First-principles data

Within hybrid DFT (HSE06), β-ZrSi (space group Cmcm) is found to have an electronic DOS in a window of about ±0.2 eV centered on the Fermi energy of 0.224 states/eV per atom and a Fermi velocity averaged over the Fermi surface of 5.968 10⁵ m/s.

tantalum boride (TaB$_{2}$) (space group I4$_{1}$/amd) was studied in vdW-DF3-opt2, where its electronic DOS in a window of about ±0.2 eV centered on the Fermi energy equals 0.305 states/eV per atom.

lanthanum scandium sulfide (LaScS$_{2}$) (space group P4/mmm) (on the lattice of LaYS2) was studied in HISS, where its electronic DOS in a window of about ±0.2 eV centered on the Fermi energy equals 0.551 states/eV per atom and its Fermi velocity averaged over the Fermi surface equals 6.679 10⁵ m/s.

Within hybrid DFT (HSE06), A15 Ti$_{3}$Au is found to have an electronic DOS in a window of about ±0.2 eV centered on the Fermi energy of 0.510 states/eV per atom.

barium tantalum tin oxide (Ba$_{2}$TaSnO$_{6}$) (space group P4/mmm) (at 4 GPa) was studied in rSCAN, where its electronic DOS in a window of about ±0.2 eV centered on the Fermi energy equals 0.154 states/eV per atom.

Within hybrid DFT (HSE06), the Hf-Pd compound HfPd (space group P2$_{1}$/m) is found to have an electronic DOS in a window of about ±0.2 eV centered on the Fermi energy of 0.453 states/eV per atom and a Fermi velocity averaged over the Fermi surface of 3.874 10⁵ m/s.

Ga$_{4}$AlAsBi$_{4}$ (space group R3m) (on the lattice of Ga4AlAsSb4) was studied in DFT (r2SCAN), where its electronic DOS in a window of about ±0.2 eV centered on the Fermi energy equals 0.049 states/eV per atom.

Within DFT (r2SCAN), yttrium gold germanide (Y$_{2}$AuGe) (space group Amm2) is found to have an electronic DOS in a window of about ±0.2 eV centered on the Fermi energy of 0.355 states/eV per atom and a Fermi velocity averaged over the Fermi surface of 4.101 10⁵ m/s.

Within hybrid DFT (HSE06), iridium oxide (IrO$_{2}$) (space group P4$_{2}$/mnm) (+3.38% shear strain between [100] and [001]) is found to have an electronic DOS in a window of about ±0.2 eV centered on the Fermi energy of 0.378 states/eV per atom, a total energy per atom referenced to zero strain of 4.758 meV per atom and a shear stress component of 4.309 GPa.

SiGe4C (space group P3m1) (+2.25% uniaxial strain along [1-100], other dimensions held) was studied in LDA+SOC, where its electronic DOS in a window of about ±0.2 eV centered on the Fermi energy equals 0.085 states/eV per atom.

niobium titanium germanide (NbTiGe) (space group I4/mmm) (on the lattice of NbNiGe) was studied in DFT (PBEsol), where its electronic DOS in a window of about ±0.2 eV centered on the Fermi energy equals 0.756 states/eV per atom, its direction-averaged ω$_{p}$ equals 3.960 eV, its Drude plasma frequency for light polarized in the basal plane equals 4.046 eV, its c-axis unscreened plasma energy equals 3.780 eV, its mean ρ$_{0}$ × λ over crystal directions equals 11.27 10⁻¹⁶ Ω m² and its ρλ perpendicular to the c-axis equals 10.80 10⁻¹⁶ Ω m².

Within hybrid DFT (HSE06), Ti2TaNb3 (space group Cmmm) (on the lattice of Ti2TaMo3) is found to have an electronic DOS in a window of about ±0.2 eV centered on the Fermi energy of 1.146 states/eV per atom.

the La-Ir-Rh compound LaIrRh (space group Imma) was studied in DFT (LDA), where its electronic DOS in a window of about ±0.2 eV centered on the Fermi energy equals 0.520 states/eV per atom.

Within WC, Si$_{5}$C (space group I$\bar{4}$m2) (+2.25% biaxial strain in the (001) plane, other dimensions held) is found to have an electronic DOS in a window of about ±0.2 eV centered on the Fermi energy of 0.042 states/eV per atom.

Within DFT (r2SCAN), the Sr-Ag compound SrAg$_{5}$ (space group P6/mmm) (+3% biaxial strain in the (11-20) plane) is found to have an electronic DOS in a window of about ±0.2 eV centered on the Fermi energy of 0.371 states/eV per atom and an average in-plane normal stress (+ tensile, − compressive) of 2.898 GPa.

the W-V-Ir compound WVIr$_{2}$ (space group P4/mmm) was studied in DFT (PBEsol), where its electronic DOS in a window of about ±0.2 eV centered on the Fermi energy equals 0.827 states/eV per atom, its Fermi velocity averaged over the Fermi surface equals 4.645 10⁵ m/s, its shear modulus (VRH average) equals 166.2 GPa, its polycrystalline Young's modulus (Hill) equals 426.4 GPa, its second-order elastic constant C$_{11}$ equals 640.5 GPa and its second-order elastic constant C$_{12}$ equals 102.1 GPa.

CaRhAl5 (space group P4/mmm) was studied in DFT (PBEsol), where its electronic DOS in a window of about ±0.2 eV centered on the Fermi energy equals 0.323 states/eV per atom, its shear modulus (VRH average) equals 64.69 GPa, its polycrystalline Young's modulus (Hill) equals 155.5 GPa, its second-order elastic constant C$_{11}$ equals 184.9 GPa, its second-order elastic constant C$_{12}$ equals 29.91 GPa and its second-order elastic constant C$_{13}$ equals 47.48 GPa.

rhodium zinc silicide (Rh$_{2}$ZnSi) (space group P4/mmm) (on the lattice of Rh2ZnAl) was studied in MS-PBEl, where its electronic DOS in a window of about ±0.2 eV centered on the Fermi energy equals 0.351 states/eV per atom and its Fermi velocity averaged over the Fermi surface equals 4.565 10⁵ m/s.

Within TM, Pt2Mo-type VNi2 (space group Immm) is found to have an electronic DOS in a window of about ±0.2 eV centered on the Fermi energy of 0.840 states/eV per atom, a Fermi velocity averaged over the Fermi surface of 3.529 10⁵ m/s, a direction-averaged ω$_{p}$ of 5.360 eV and a mean ρ$_{0}$ × λ over crystal directions of 6.801 10⁻¹⁶ Ω m².

NiSn (space group P63/mmc) (on the lattice of IrSn) was studied in DFT (PBEsol), where its electronic DOS in a window of about ±0.2 eV centered on the Fermi energy equals 0.679 states/eV per atom and its largest on-site spin moment equals 0.000 Bohr magnetons.

Si$_{3}$C (space group P$\bar{4}$m2) (+1.6% biaxial strain in the (001) plane, other dimensions held) was studied in vdW-DF3-opt2, where its electronic DOS in a window of about ±0.2 eV centered on the Fermi energy equals 0.094 states/eV per atom, its total energy per atom referenced to zero strain equals 6.195 meV per atom and its average in-plane normal stress (+ tensile, − compressive) equals 4.218 GPa.

Within r²SCAN+SOC, the Al-Nb compound AlNb$_{4}$ (space group C2/m) is found to have an electronic DOS in a window of about ±0.2 eV centered on the Fermi energy of 1.007 states/eV per atom.

CrB-type YSi (-0.8% uniaxial strain along [100]) was studied in hybrid DFT (HSE06), where its electronic DOS in a window of about ±0.2 eV centered on the Fermi energy equals 0.419 states/eV per atom, its Fermi velocity averaged over the Fermi surface equals 5.561 10⁵ m/s, its total energy per atom referenced to zero strain equals 0.614 meV per atom and its σ$_{uniaxial}$ (tensile > 0) equals -1.146 GPa.

Within r²SCAN+D3(BJ)-ATM, CsReCl6 (space group R-3) is found to have an electronic DOS in a window of about ±0.2 eV centered on the Fermi energy of 0.552 states/eV per atom, a degree of spin polarisation around E$_{F}$ of 100 % and a largest on-site spin moment of 1.410 Bohr magnetons.